## LiCuAg2Cl4 (I-42m)
GGA-PBEsol results
electron effective mass: 0.32 m_e

## ScPtNiSn (F-43m)
r²SCAN+rVV10 results
density of states within about 0.2 eV of the Fermi level: 0.543 states/eV per atom
mean Fermi velocity: 4.886 10⁵ m/s

## PtAu4Ag4 (I4/mmm), (1 0 0) surface plane, 8.5 Å thick film
SOGGA results
density of states within about 0.2 eV of the Fermi level: 0.306 states/eV per atom

## Nb6AgHg3 (Amm2)
HISS results
volume: 18.6 Å³/atom

## Ca2Hf3O8 (C2/m), (1 0 0) surface plane, 15.7 Å thick film
HSEsol results
ionization potential: 5.15 eV

## TaAsTe (Immm), (1 0 0) surface plane, 5.4 Å thick film
MGGAC results
density of states within about 0.2 eV of the Fermi level: 0.461 states/eV per atom

## HfTi3C2 (P-3m1), neutral vacant titanium site, 36-atom cell, μi = μi(pure element)
HSE results
remark: doubtful: it includes the strain energy of another functional's geometry
formation energy: 4.60 eV

## ZrMoO5 (C2/c), chlorine atom occupying an oxygen lattice site (site 2 of 3), substituted fraction x = 1/20
HSE results
remark: doubtful: it relaxed to a cell whose proportions differ from the given one's by over 8%
calculated widest gap near the Fermi level: 1.943 eV
calculated gap between filled and empty levels: 1.943 eV
net spin moment of the cell: 1 μB
largest spin moment on one atom: 0.472 μB

## ZrTi2Te6 (P-31m), sheet, 1-layer-thick film
rev-vdW-DF2 results
density of states within about 0.2 eV of the Fermi level: 0.500 states/eV per atom

## Pb4O2SBr2 (C2/m)
GGA-PBEsol results
bulk modulus: 31 GPa

## SrLa2Cu6 (P6/mmm), (10-10) surface plane, 6.4 Å thick film
BEEF-vdW results
remark: doubtful: it includes the strain energy of another functional's geometry
surface energy: 1.05 J/m2

## In3Al5N8 (Cm), Pb substituting for Al (site 4 of 5), 1 in 10
RS-DDH results
remark: doubtful
net spin moment of the cell: 0.500 μB
largest spin moment on one atom: 0.136 μB

## K2NiF4-type barium orthostannate, gold atom occupying a tin lattice site, substituted fraction x = 1/5
GGA-PBEsol results
net spin moment of the cell: 1 μB
largest spin moment on one atom: 0.367 μB

## ScAu2AgGa2 (P-3m1)
HSE results
density of states within about 0.4 eV of the Fermi level: 0.380 states/eV per atom

## MgAgCu2 (I4/mmm)
SCAN+rVV10 results
remark: doubtful: it includes the strain energy of another functional's geometry
formation energy: -0.05 eV/atom

## Fe5CoGe6 (P2/m), neutral Ge vacancy (next to 2 Co and 4 Fe), 24-atom cell, from the pure elements
PET-OMat-S (machine-learned potential) results
formation energy: 1.96 eV

## Mn3Co (I4/mmm), (1 0 0) surface plane, 5.2 Å thick film
MACE-MPA-0 (machine-learned potential) results
surface energy: 2.47 J/m2

## Ga4SnSb2S (Fmm2)
MACE-MPA-0+D3(BJ) (machine-learned potential) results
shear modulus (Hill average): 18.05 GPa
Young's modulus (Hill average): 48.34 GPa
highest zone-centre vibration of the computed cell: 230.8 cm⁻¹
Poisson's ratio (Hill average): 0.339
longitudinal speed of sound in a polycrystal: 3.768 km/s
transverse speed of sound in a polycrystal: 1.859 km/s

## Mo2S3Se (R3m), neutral vacant molybdenum site (site 1 of 4), 36-atom cell, μi = μi(pure element)
r²SCAN+rVV10 results
formation energy: 6.46 eV

## Hf2Fe3Sn (P63/mmc), (10-10) surface plane, 13.1 Å thick film
PET-OMat-S (machine-learned potential) results
surface energy: 2.25 J/m2

## Sr2ZnAsBi (Cmc21)
GGA-PBEsol results
shear modulus (Hill average): 24.38 GPa
Young's modulus (Hill average): 59.70 GPa
Poisson's ratio (Hill average): 0.224
longitudinal speed of sound in a polycrystal: 3.439 km/s
transverse speed of sound in a polycrystal: 2.051 km/s
elastic Debye temperature: 217.4 K

## In4Sn (P4/nbm), (001) surface, 13.1 Å film
DFT-LDA results
calculated band gap: 0.00 eV

## In3Ga2N5 (I-4m2), cadmium atom occupying an indium lattice site (site 2 of 2), substituted fraction x = 1/15
r²SCAN results
calculated widest gap near the Fermi level: 0.362 eV
calculated gap between filled and empty levels: 0.000 eV

## InGa2Al3As6 (Pmm2), neutral indium-on-arsenic antisite defect (next to 4 Al), 24-atom supercell
r²SCAN results
mean outward shift of the defect site's first shell of neighbours: 0.159 Å
largest shift of a host atom: 0.170 Å

## Y2Ge5 (Pmmn), (1 0 0) surface plane, 9.7 Å thick film
r²SCAN results
density of states within about 0.2 eV of the Fermi level: 0.433 states/eV per atom

## Al4ZrTi2O12 (R-3)
HSE results
volume: 9.7 Å³/atom

## Ir2CuZn3 (P2/m)
vdW-DF-C09 results
volume: 13.2 Å³/atom

## Hf2Pt9Ga (P4/mmm), neutral vacant hafnium site, 24-atom cell, μi = μi(pure element)
r²SCAN results
formation energy: 5.59 eV

## FeGa4In (I4/mcm)
PET-OMat-S (machine-learned potential) results
elastic constant C44: 25.22 GPa
highest zone-centre vibration of the computed cell: 267.7 cm⁻¹
Poisson's ratio (Hill average): 0.303
longitudinal speed of sound in a polycrystal: 4.183 km/s
transverse speed of sound in a polycrystal: 2.225 km/s
elastic Debye temperature: 283.9 K

## Mo2P3As (Cm), (010) surface, 7.9 Å film
DFT-LDA results
density of states within about 0.2 eV of the Fermi level: 0.768 states/eV per atom

## BiSbGeO5 (Cm)
SCAN results
calculated band gap: 2.64 eV

## Li4RuH6 (R-3c), neutral vacant hydrogen site, 44-atom cell, μi = μi(pure element)
MACE-MPA-0 (machine-learned potential) results
formation energy: 1.43 eV